Simulation summary

| crystal | system | method | Bader charge of the Pd atom (defect charge +2) [e] | Bader charge of the Pd atom (defect charge 0) [e] |
|---|---|---|---|---|
| monoclinic arsenic(III) telluride | interstitial Pd | r²SCAN+rVV10 | -0.16 | -0.19 |